6 nm thick TiN with Sc-decorated Σ5(210) grain boundaries | Our DFT code (PBE) with saddles | log10 of the lifetime in hours: 3.26 | solution energy of copper: 0.803 eV | migration barrier of copper: 0.928 eV | boundary energy: 1.66 J/m²
ZnO doped to 10^17 cm⁻³ with sodium, grown at 1000 °C in 10^0 bar of hydrogen with the anion chemical potential a fraction 1 of the way from the anion-poor to the anion-rich limit, and subsequently annealed at 900 °C | HSE (33% exact exchange) defect energies in mass-action equations (remark: hydrogen from H2 or its compound with the anion, whichever gives it the lower chemical potential) | Fermi level at 300 K: 0.425 eV | log10 of the solubility per cm³: 17.72 | supersaturation: -0.274 eV
Be$_{4}$N$_{12}$P$_{6}$S (P1) | HSE | calculated least direct gap: 4.60 eV
φ-AgIn$_{2}$ (I4/mcm) | GGA-PBE | formation energy: 0.0 eV per atom
[Cd(SnF$_{6}$)(pyrazine)2]_n | r2SCAN-D4 geometry with van der Waals radii | free diameter at the neck: 4.22 Å
Be$_{2}$CaN$_{2}$ (I4/mcm), (001)-oriented surface | r2SCAN+rVV10 | surface energy: 1.3 J/m²
As$_{4}$BaCsNi$_{4}$ (P4/mmm) | GGA-PBE | formation energy: -0.5 eV per atom
AlMg$_{2}$Ni$_{2}$ (I4/mmm) | r²SCAN | volume: 15 Å³ per atom
IrPtSi (Pnma), (101)-oriented surface | r²SCAN | surface energy: 2.2 J/m²
AcBeGe (P6$_{3}$/mmc) | r2SCAN+rVV10 | net magnetic moment: 0.2 μB per atom
H$_{6}$Li$_{8}$Pd$_{5}$ (I4/mmm), (001)-oriented surface | r²SCAN | surface energy: 0.3 J/m²
Al$_{4}$Ba$_{5}$H$_{6}$Si$_{4}$ (R3m), (0001)-oriented surface | r2SCAN+rVV10 | surface energy: 0.4 J/m²
Au$_{2}$Sc (I4/mmm) | r2SCAN+rVV10 | density: 13.46 g/cm³ | cohesive energy: 4.82 eV/atom | states at Fermi level: 0.33 per eV per atom
BrGdH (R$\bar{3}$m) | r2SCAN+rVV10 | largest atomic moment: 6.90 μB | magnetisation: 0.00 T | size of the spin polarisation at Fermi level: 0.0 % | lead of parallel spins over the best other order: -30 meV per magnetic atom
strained In$_{2}$PSb with ε = −2% | golden rule with model ε(q) on k·p from HSE with spin-orbit coupling, exact exchange interpolated by composition | log10 of the direct hole Auger coefficient Cp: -26.15 cm⁶/s
⅓ F + ⅓ H + ⅓ N on diamond (111) | VASP (PBE) | grafting energy: 0.532 eV per site | electron affinity: 1.98 eV
AgF$_{6}$Li (P$\bar{3}$1c) | r2SCAN+rVV10 | formation energy: -1.4 eV per atom
In2O3: In2O3 with 2 Ga, 1 O and 1 Si added, and 3 In removed, in charge state −1, structure 3cbe60 | Our DFT code (PBEsol) | energy from the start: -0.27 eV
Si: the Si(001) surface with 1 C, 2 O and 3 H added, structure f7376b | r²SCAN | energy from the start: -0.36 eV
SnSr$_{2}$ (Pnma) | r²SCAN | density: 4.25 g/cm³ | energy above competing phases: -66 meV/atom | cohesive energy: 3.04 eV/atom [experiment: density = 4.29 g/cm³ (NiSiTi type, X-ray diffraction)]
CsHf$_{3}$Te$_{2}$ (P4/mmm) | r2SCAN+rVV10 | volume: 27 Å³ per atom
ThNiSb (F-43m), (100) surface, no spin | r²SCAN | work function: 3.6 eV
CsCu$_{3}$S$_{2}$ (P$\bar{3}$m1) | r2SCAN+rVV10 | volume: 26 Å³ per atom
epsilon-Ag3Sn (Pmmn), (001) surface, another cut | r²SCAN | work function: 4.3 eV
CaPdH2 (P4/mmm), (101) surface | r2SCAN+rVV10 | surface energy: 0.9 J/m²
Cl$_{2}$O$_{3}$Pt$_{2}$ (I4$_{1}$), nitrogen-for-oxygen substitution (N$_{O}$) | r2SCAN, against HSE06's band edges | defect's acceptor level, above the valence-band top: 1.06 eV | defect's deepest level, from the nearer band edge: 1.06 eV
Pd(111)-supported Ag$_{3}$Pd at 180 °C under a pressure of 10000 Pa | RPBE (remark: counted from water less hydrogen) | energy of adsorbed O: 2.13 eV
As$_{2}$RbRh$_{5}$Zr (P4/mmm), (001)-oriented surface | GGA-PBE | work function: 1.4 eV
WS2, doped with 10^17 cm⁻³ C, grown at 900 °C with anion share 1 | VASP (PBEsol with hybrid band edges) | log10 of the holes per cm³: 8.116 | supersaturation: 1.07 eV
Ni3SnTe2 (P63/mmc) | r²SCAN | volume: 18 Å³ per atom
CsCu$_{2}$S$_{2}$ (I4/mmm) | GGA-PBE | density: 4.86 g/cm³ | cohesive energy: 3.34 eV/atom | states at Fermi level: 0.66 per eV per atom
Hf2PdZn2 (I4/mmm) | GGA-PBEsol | net magnetic moment: 0.0 μB per atom